DFT results

crystal; space group; method; formation energy [eV per atom]
Zr2AuSb3; P-4m2, #115; DFT-r2SCAN; -0.62
Ca3Nb2O8; C2/m, #12; DFT-r2SCAN; -3.12